monoclinic HfO2 in P21/c, Sc on Hf's site next to Zr on Hf's site, charge -1 by r2SCAN (remark: such values missed their lab check) → initial-state O 1s binding-energy shift from the perfect crystal (one atom 3.0 Å from the defect's centre, the higher in value of 2 sorts there) -0.18 eV, initial-state O 1s binding-energy shift from the perfect crystal (one atom 3.3 Å from the defect's centre) -0.45 eV, initial-state O 1s binding-energy shift from the perfect crystal (one atom 3.7 Å from the defect's centre) -0.43 eV, initial-state O 1s binding-energy shift from the perfect crystal (one atom 3.8 Å from the defect's centre) -0.16 eV, initial-state O 1s binding-energy shift from the perfect crystal (one atom 4.1 Å from the defect's centre, the lower in value of 2 sorts there) -0.34 eV, initial-state O 1s binding-energy shift from the perfect crystal (one atom 4.1 Å from the defect's centre, the higher in value of 2 sorts there) -0.17 eV
monoclinic zirconium dioxide, La–C defect pair (La$_\text{Zr}$–C$_\text{O}$), net charge +3, at the O lattice position having 3 Zr atoms 2.05 to 2.16 Å away by r2SCAN (remark: such values missed their lab check) → initial-state O 1s binding-energy shift from the perfect crystal (one atom 4.6 Å from the defect's centre) 0.70 eV, initial-state O 1s binding-energy shift from the perfect crystal (one atom 5.1 Å from the defect's centre) 0.75 eV, initial-state O 1s binding-energy shift from the perfect crystal (one atom 5.2 Å from the defect's centre) 0.70 eV